Simulation summary

- elementary step (CH3)3CNH2* → CH3C(CH2)(CH3)NH2* + H* on O-covered Mo(110) with 10.7 preadsorbed O atoms per nm², surface cell area 1.12 nm²: harmonic transition-state theory on optB88-vdW//rev-vdW-DF2 (remark: the same calculation in rev-vdW-DF2 missed its lab check on clean surfaces' barriers; the layer has a lower arrangement that the search missed; the layer rearranges into a higher form than its reference, and a lower one may exist; any barrier to entering the layer is left out; may be too fast, as any rise to the separated fragments isn't counted) base-10 logarithm of the reaction probability per incident gas molecule at 300 °C, if not blocked by the layer -1.0
- Si(100)-(2×1) surface with every surface dimer terminated by one Cl per atom, etch step (*Si)2(*SiCl)SiCl + Cl(g) → (*Si)(*SiCl)SiCl2 + *Si• (Cl• breaking the Si-Si back bond; biaxially strained by +2%), 1.23 nm² surface cell: HSE06-D3(BJ)//r²SCAN+rVV10 with a CCSD(T) cluster correction (remark: not checked against measurements; without the halogen atom's spin-orbit coupling) ΔE_ads before reaction (negative if bound) -0.05 eV, reaction energy from the separated reactants to the product -1.31 eV
- amorphous In-Ga-Zn oxide (In:Ga:Zn = 2:1:2), In atom (bonded to 4 O; 3.58 Å from the defect) at an O vacancy with one H 2.2 Å away (charge -1; as H on metal; the missing O was bonded to 2 In and 1 Zn; the metals nearest to the vacant site are Zn at 1.7 Å, In at 2.0 Å, In at 2.4 Å, Zn at 2.9 Å and Ga at 3.5 Å): DFT-r2SCAN (remark: such values missed their lab check, which had only other elements; a learned potential made the glass; metals trap two of the electrons, and in HSE06 such forms are almost never as stable as charge +1) C_Q(¹¹⁵In) 320 MHz, electric field gradient asymmetry parameter 0.48
- amorphous Ga2O3, Ga atom (neighbours O at 1.83, 1.84, 1.85 and 1.92 Å; nearest metal Ga at 2.82 Å; 7.32 Å from the defect) at an O vacancy holding one H (charge 0; as H on metal; the missing O was bonded to 3 Ga; nearest metals Ga at 1.8 Å, Ga at 2.3 Å, Ga at 2.8 Å, Ga at 3.1 Å and Ga at 3.6 Å): DFT-r2SCAN (remark: a learned potential made the glass; this form is never the stable one in HSE06) s-orbital spin population in the atom's PAW sphere 0.004 electrons, atomic p spin population (PAW sphere) 0.002 electrons, local d spin magnetization in the PAW sphere 0.000 electrons
- anatase-type TiO2 doped with 1 Ti-site Sb and 1 O-site N per 16 formula units, lowest-energy configuration found, zero stress, space group Pm: r²SCAN+rVV10 (remark: not checked against measurements) average length of the bonds to titanium 1.948 angstrom, effective co-ordination number of titanium 5.9, average length of the bonds to antimony 1.983 angstrom, effective co-ordination number of antimony 6
- gaseous ZnEt(OiPr), name: ethyl(isopropoxo)zinc: binary-encounter-Bethe (BEB) theory on G0W0 levels//ωB97X-D3(BJ) (remark: not checked against measurements) position of the maximum in the electron ionisation cross-section 81 eV
- elementary step CC(O)CO* + * → CC(C)O* + O* on Ir(100): rev-vdW-DF2 (remark: this method missed its lab check) transition-state energy relative to the adsorbed reactant 1.20 eV
- TaB2 (P6/mmm), Li migration by the vacancy mechanism, on Ta's site, paired with a vacancy of Ta: DFT-r2SCAN (remark: this method missed its lab check; the ideal crystal is unstable in this method) activation energy of diffusion at a fixed vacancy concentration 6.17 eV
- 4H-SiC (P63mc), complex of a substitutional magnesium impurity at the silicon site and a substitutional oxygen impurity at the carbon site, 4H polytype, charge -1, spin 1/2, on the hexagonal site of C and the quasi-cubic site of Si, about Cs symmetry, nucleus: C with 4 Si at 1.88 to 1.90 Å, 4.45 Å from the atom with the most spin: DD-PBE0 on HSE06 geometries ¹³C isotropic hyperfine parameter a_iso 28.4 MHz, dipolar ¹³C hyperfine coupling constant T (A∥ = a_iso + 2T) 1.95 MHz, net unpaired spin inside the atomic Voronoi polyhedron 0.022 electrons
- Er-substituted polar orthorhombic ZrO2 with Er on 6.25% of cation sites and 1.56% of the O sites vacant to compensate it, film orientation (111), biaxial strain -2%, one Zr30Er2O63 SQS, switching path: uniform, polar ↔ spacer layer swap: DFT-PBEsol (remark: the same calculation in r2SCAN+rVV10 missed its lab check; real films switch at far lower fields) homogeneous-switching coercive field from the path's steepest slope, forward 7.9 MV/cm, intrinsic switching field from the maximum slope of the energy path, backward 5.4 MV/cm
- amorphous gallium zinc oxide with an atomic Ga:Zn ratio of 1:1, O atom (bonded to 3 Ga; 3.37 Å from the defect) at an O vacancy holding one H (charge +1; as H on metal; the missing O was bonded to 2 Ga and 1 Zn; nearest metals Ga at 1.8 Å, Ga at 1.9 Å, Zn at 2.6 Å, Zn at 2.9 Å and Ga at 3.3 Å): HSE06 on r²SCAN geometries (remark: such values missed their lab check; a learned potential made the glass) electric quadrupole coupling constant C_Q of the O-17 nucleus 5.52 MHz
- cubic Y2O3, complex of a substitutional aluminum impurity at the yttrium site and a substitutional aluminum impurity at the yttrium site, charge state -1, total spin 1/2, Y sites with CN = 6 (avg. Y–O 2.28 Å) and CN = 6 (avg. 2.28 Å), point group ≈ C1: DFT-HSE06 net unpaired spin on all aluminum atoms combined 0.01 electrons, net unpaired spin on all oxygen atoms combined 0.37 electrons, net unpaired spin on all yttrium atoms combined 0.62 electrons
- single In adatom at a close-packed step of Pt(100): DFT-PBEsol (remark: the same calculation in r2SCAN+rVV10 missed its lab check on barriers) E_d on the upper terrace (hop mechanism) 0.624 eV, hop barrier for an adatom attached at the step's foot, moving along the step 0.419 eV, downhill hopping barrier across the step, from the upper edge 0.710 eV, ESB for a descending hop (descent transition state relative to terrace transition state) 0.170 eV, push-out barrier for step descent, from the upper edge 1.038 eV, step-edge (Ehrlich–Schwoebel) barrier for interlayer exchange, descent saddle minus terrace saddle 0.498 eV
- amorphous indium zinc oxide with an atomic In:Zn ratio of 1:5, Zn atom (neighbours O at 1.94, 1.95, 1.99 and 2.04 Å; nearest metal Zn at 2.76 Å; 2.49 Å from the defect) at interstitial H (charge +1; as a hydroxyl; nearest metals Zn at 2.2 Å, Zn at 2.4 Å, Zn at 2.5 Å, Zn at 2.6 Å and Zn at 3.0 Å): DFT-r2SCAN (remark: not checked against measurements; a learned potential made the glass; includes a lasting rearrangement of the glass; without the cell's charged background, about 0.2 eV higher per unit of positive charge; with the core hole its sign may differ) Zn 1s binding energy shift in the initial-state approximation, relative to the Zn mean in the pristine film 0.29 eV, initial-state Zn 1s core-level binding energy shift relative to the same atom in the defect-free structure 0.46 eV
- Se-doped In2O3 (Ia-3, 9.5×10²⁰ cm⁻³, 3.12% of In sites substituted), neutral dopants periodically arranged on sites of symmetry 1 with 6-fold oxygen coordination, undoped lattice constants from r2SCAN, SOC omitted: TASK on r²SCAN geometries (remark: the same calculation in HSE06 missed its lab check; another form is close in energy, and other methods may prefer it) Moss–Burstein shift from rigid-band filling of the pure host to the same electron concentration 1.128 eV, m*_e,opt of the undoped host in the RBA at matched carrier density 0.397 m0, unscreened plasma energy of the undoped host in the rigid-band approximation at the same electron concentration 1.82 eV
- monoclinic HfO2 (P21/c), Nb on Hf's site next to Si on Hf's site, charge -2, spin 1/2, about C1 symmetry, nucleus: Hf with 7 O at 2.04 to 2.23 Å, 5.21 Å from the atom with the most spin: DFT-HSE06 (remark: hardly checked against measurements for such a metal; may be spin-contaminated; the isotropic part lacks core polarization) principal component of A(¹⁷⁷Hf) with the smallest absolute value -13.5 MHz, intermediate-magnitude principal value of the ¹⁷⁷Hf hyperfine tensor -14.0 MHz, ¹⁷⁷Hf HFC principal value A_ii (greatest in magnitude) -16.6 MHz
- low-density non-crystalline InGaZnO4 (mass density 5.24 g/cm³), O atom (bonded to 1 In and 2 Zn; 3.94 Å from the defect) at an O vacancy (charge +2; the missing O was bonded to 1 In, 1 Ga and 1 Zn; nearest metals Zn at 1.8 Å, In at 2.3 Å, Ga at 2.5 Å, Ga at 3.5 Å and In at 4.0 Å): LAK on r²SCAN geometries (remark: such values missed their lab check; a learned potential made the glass; includes a lasting rearrangement of the glass) electric quadrupole coupling constant C_Q of the O-17 nucleus 5.05 MHz
- CuAu-I ordered In0.5Ga0.5As (P-4m2), complex of a substitutional tin impurity at the indium site and a vacancy on the arsenic sublattice, In and Ga in alternate (001) planes (the real alloy is mostly random), charge 0, atom: Sn with 3 As at 2.66 to 2.73 Å and 1 In at 3.23 Å, part of the defect: HSE06 ΔSCF on r²SCAN geometries (remark: such values missed their lab check, which had only other elements; one k-point can split like atoms by about 0.3 eV) Sn 3d XPS chemical shift vs. Sn on the In site (q = +1) -1.00 eV
- vapor-phase ligand metathesis of AlF3 with BBr3 giving AlBrF2 and BBr2F: transition-state theory with Eckart tunneling on PBE0-D3(BJ)//ωB97X-D3(BJ) (remark: not checked against measurements; in ωB97M-V at 300 °C it's limited by collisions, so only an upper bound; overstated, as the saddle lies below the reactants) log10 k_HPL at 100 °C (k in cm³/molecule/s) -9.6, log10 k_HPL at 200 °C (k in cm³/molecule/s) -9.5, log10 k_HPL at 300 °C (k in cm³/molecule/s) -9.5, log10 k_HPL at 400 °C (k in cm³/molecule/s) -9.5
- gas-phase protolysis Pt(acac)2 + (CH3)2NNH2 → Pt(CH3N(CH3)NH)(acac) + Hacac, Hacac: acetylacetone (enol), acac: acetylacetonate: PW6B95-D3(BJ)//ωB97X-D3(BJ) (remark: the same calculation in ωB97M-V missed its lab check on transition metals' reaction enthalpies) reaction enthalpy ΔH_r (298 K) 53.6 kJ mol⁻¹
- outward hopping of N atoms at the RuAl(110) surface with Al/Ru termination, N coverage 5.3 nm⁻² (4 per cell), least strongly bound atom, lowest-energy site at depth 2.15–4.3 Å → lowest-energy subsurface site at depth ≤ 2.15 Å, others stay on the surface: BEEF-vdW on rescaled rev-vdW-DF2 geometries (remark: not checked against measurements) effective barrier for the overall process, ZPE not included 1.89 eV
- the reaction HCHO* → HCO* + H* on Al-terminated D023-ZrAl3(110): rev-vdW-DF2 (remark: this method missed its lab check) transition-state energy relative to the adsorbed reactant 1.07 eV, E_TS relative to the gas-phase reactant -0.77 eV
- H2 on Al-terminated Al3Ti(110) with 21.4 H atoms per nm² preadsorbed, surface cell area 1.4 nm²: rev-vdW-DF2 (remark: this method missed its lab check on clean surfaces) chemisorption or physisorption energy (negative if bound) -0.08 eV, change in adsorbate binding energy from the clean surface (positive = weakened, negative = strengthened) -0.03 eV
- O-deficient Sr-doped monoclinic Hf0.5Zr0.5O2 (P21/c), 3.12% of cations replaced by Sr, 1.56% of O sites vacant to balance the dopant and 1.56% more vacant and uncompensated, zero external stress, random alloy modelled by one Zr16Hf15SrO62 SQS: HSE06 on r²SCAN+rVV10 geometries (remark: not checked against measurements) calculated band gap E_g (counting any defect levels) 1.91 eV
- amorphous indium gallium oxide with an atomic In:Ga ratio of 1:5, O atom (neighbours Ga at 1.83 Å (which has 4 O), Ga at 1.85 Å (4 O), Ga at 1.98 Å (5 O)), defect-free, melt-quenched sample 1, broadened by 1 eV, energy scale aligned to the experimental peak of ZnO: LAK with a full core hole on r²SCAN geometries (remark: not checked against measurements; a learned potential made the glass) σ_abs at the only O K-edge peak 1.23 Mb
- polar orthorhombic (Pca21) HfO2 with Al on 6.25% of the cation sites and W on 3.12% of the cation sites, fully relaxed, one Hf29Al2WO64 special quasirandom structure (SQS), single-domain, x_1 along the long axis and x_3 along P, with P referenced to fluorite: DFT (LDA) (remark: not checked against measurements) stiffness matrix element C44 90 GPa, stiffness matrix element C55 89 GPa, stiffness matrix element C66 128 GPa
- zincblende CdTe, substitutional boron impurity at the cadmium site: DD-RSH-CAM + a hydrogenic model with r²SCAN's band mass (remark: spin-orbit coupling matters here, and is left out; this method missed its lab check) transition level ε(+1/0) measured from the VBM 1.95 eV, transition level ε(+1/0) measured down from the CBM 0.01 eV
- elementary step COOH* + * → CO* + OH* on Al-terminated NiAl(100): RPBE//rev-vdW-DF2 (remark: not checked against measurements) energy change of the surface reaction, each species adsorbed on its own -0.98 eV
- reaction 22/5 Ti5Si3(s) + Si2Cl6(g) → 19/5 Ti5Si4(s) + 3 TiCl2(s): RPBE//rev-vdW-DF2 (remark: not checked against measurements) ZPE-uncorrected reaction energy (electronic energies only) -2.83 eV, ΔG_rxn (200 °C, each gas at 1 bar) -1.30 eV, ΔG_rxn (300 °C, each gas at 1 bar) -1.00 eV, ΔG_rxn (400 °C, each gas at 1 bar) -0.70 eV
- amorphous phase of In-Ga-Zn-O with 3:1:1 cation stoichiometry, O atom (bonded to 3 In and 1 Zn; 3.07 Å from the defect) at an O vacancy holding one H (charge +1; as H on metal; the missing O was bonded to 3 In and 1 Zn; nearest metals In at 2.1 Å, In at 2.2 Å, Zn at 2.2 Å, In at 2.4 Å and Ga at 2.9 Å): LAK on r²SCAN geometries (remark: such values missed their lab check; a learned potential made the glass; the sign means little, as η is near 1) electric quadrupole coupling constant C_Q of the O-17 nucleus 2.15 MHz
- amorphous phase of In-Ga-Zn-O with 1:2:1 cation stoichiometry, O atom (neighbours Ga at 1.85 Å (which has 4 O), Ga at 1.86 Å (4 O), Zn at 2.00 Å (4 O); 3.36 Å from the defect) at an O vacancy (charge +2; the missing O was bonded to 2 Ga and 1 Zn; nearest metals Zn at 2.1 Å, Ga at 2.3 Å, Ga at 2.9 Å, Ga at 3.0 Å and Zn at 3.7 Å): DFT-r2SCAN (remark: such values missed their lab check; a learned potential made the glass) electric quadrupole coupling constant C_Q of the O-17 nucleus -2.89 MHz, electric field gradient asymmetry parameter 0.77
- single Sr atom on freestanding 1H-MoSe2 monolayer with one Se vacancy in the top Se layer: HSE06+rVV10 on r²SCAN+rVV10 geometries (remark: the same calculation in r2SCAN+rVV10 missed its lab check) E_bind at the most favourable binding site, free-atom reference, positive when bound 4.26 eV, energy of the transition state for crossing the sheet, with the free atom as zero 2.05 eV, lowest-energy-site energy with respect to an adatom on the pristine monolayer -2.95 eV, energy relative to an adatom on the pristine sheet at the transition state for passing through 3.35 eV